DFT results

formula; space group; system; theory; remark; electron affinity [eV]; experiment
(100)-oriented ferroelectric orthorhombic HfO2 surface; -; film thickness 7.8 Å; HSEsol; -; 2.8; HfO2 (phase not stated): electron affinity 2.7 eV
Si2GeSn; P3m1; (11-20) surface, 8.2 Å film, hydrogen-capped; AM05; -; 3.2; -
(10-10)-oriented trigonal BaSr2O3 surface; P-3m1; film thickness 12.8 Å; HSE06@PBE; -; 1.9; -
Al3PAs2; I-4m2; (100) surface, 4.0 Å film; PBE; -; 3.7; -
orthorhombic ordered Sn0.5Ge0.5Se; Pmc21; 2D sheet, 1L nanosheet; LDA; doubtful; 3.6; -
(100)-oriented theta-Al2O3 surface; -; film thickness 17.4 Å; r2SCAN+D3(BJ)-ATM; -; 1.9; Al2O3 (phase not stated): electron affinity 1.35 eV
InGaSbBi; R3m; (11-20) surface, 9.1 Å film; PBEsol; -; 3.9; -
(001)-oriented tetragonal ZrGeO4 surface; I41/a; film thickness 5.3 Å; PBEsol; -; 3.7; -